Computed values

r2SCAN predicts that triclinic SbXeF9 (P1, No. 1) has an energy of formation of -1.6 eV per atom.

r²SCAN+rVV10 gives tetragonal LiCu2NbSe4 (I-4, No. 82) an energy of formation of -0.7 eV per atom.

r2SCAN predicts that LiNbN2 (R-3m) has an energy of formation of -1.1 eV per atom.

PBEsol gives hexagonal ScRuSi an energy of formation of -1.0 eV per atom.